Formula & Symmetry & Method & Energy of formation [eV per atom] \\
\hline
Sc₃Rh₂Ga₉ & Immm & r2SCAN meta-GGA & -0.7 \\
Sc5Te3 & P63/mcm & r2SCAN meta-GGA & -0.9 \\